Compound; Symmetry; Functional; Result
Na3Ca2EuBiSb2; No. 38; r²SCAN+rVV10; "300 K effective density of valence-band states N_V 3.3e+20 cm⁻³; energy separation to the next valence band of the same spin 0.00 eV; energy distance to the opposite-spin VBM 0.65 eV"
ScPd6Bi; P4/mmm; r2SCAN; product of resistivity and electron mean free path along the least favourable axis 31.8 ×10⁻¹⁶ Ω m²
Ba4Bi3F17; No. 1; r²SCAN shifted to the HSE06 gap+SOC; "direct optical absorption onset E_onset at 1 μm⁻¹ 5.50 eV; computed blueshift of the absorption onset from the bandgap 0.02 eV; direct optical absorption onset E_onset at 10 μm⁻¹ 5.63 eV; α_dir(589 nm) 0.00 per μm; η_max of an ideal 0.5 μm thick solar cell (direct transitions only) 0.0 %"
C17H12BrN3O6; No. 2; r²SCAN+rVV10; computed bandgap 1.71 eV
LaPtAl; No. 57; r2SCAN; "mean Bader atomic volume of lanthanum 23.1 Å³; mean Bader atomic volume of platinum 31.7 Å³; mean Bader atomic volume of aluminum 11.7 Å³"
Hf2TiNi4As4; No. 6; r2SCAN; product of resistivity and electron mean free path along the least favourable axis 135 ×10⁻¹⁶ Ω m²
Ca3GaN3; No. 14; r²SCAN+SOC; "VB spin splitting 0.00 meV; coefficient α of the SOC-induced valence-band spin splitting 0.00 eV Å; CB spin splitting 0.00 meV; conduction band spin splitting parameter α_c 0.00 eV Å"
Na2Po5; No. 12; r²SCAN+rVV10; "Po 6p orbital occupancy per atom 4.3; band center ε_6p − E_F of occupied Po states -2.30 eV"
Li6AtBr5; No. 12; r²SCAN shifted to the HSE06 gap+SOC; "long-wavelength refractive index 1.89; ε_inf 3.57; 589 nm refractive index 1.93; zero-frequency electronic birefringence Δn(0) 0.002; birefringence Δn at 589 nm 0.002; Abbe number 29"
Yb2Pd6In13; No. 12; r2SCAN; "Yb 5d orbital occupancy per atom 2.0; band center ε_5d − E_F of occupied Yb states -3.29 eV; Yb 4f orbital occupancy per atom 13.8; band center ε_4f − E_F of occupied Yb states -0.32 eV; Pd 4d orbital occupancy per atom 9.3; band center ε_4d − E_F of occupied Pd states -3.42 eV"
CePdCuGe2; No. 119; r2SCAN; "shortest Cu–Ge distance 2.49 Å; shortest Pd–Ge distance 2.49 Å; shortest Ce–Ge distance 3.25 Å"
CsTlSc2S4; No. 187; r2SCAN; "principal component of the electric field gradient at the scandium site 0.63 ×10²¹ V/m²; η_Q(Sc) 0.00; modulus of the scandium nuclear quadrupole coupling e²Qq/h 3.35 MHz; highest ν_NQR(Sc) 0.719 MHz"
C8H14CaN4O8S2; No. 2; r²SCAN+SOC; SOC-corrected r2SCAN band gap 3.36 eV
Sr2NiWO6; No. 12; r²SCAN+U; "principal component of the electric field gradient at the strontium site -2.35 ×10²¹ V/m²; η_Q(Sr) 0.53; modulus of the strontium nuclear quadrupole coupling e²Qq/h 17.4 MHz; highest ν_NQR(Sr) 2.83 MHz; principal component of the electric field gradient at the nickel site -0.195 ×10²¹ V/m²; η_Q(Ni) 0.01"
Nb2NiS5; No. 63; r²SCAN+rVV10; density of electronic states at ε_F 0.14 per eV per atom
Cs3ErF6; No. 12; r2SCAN; "shortest Er–F distance 2.15 Å; shortest Cs–F distance 2.90 Å"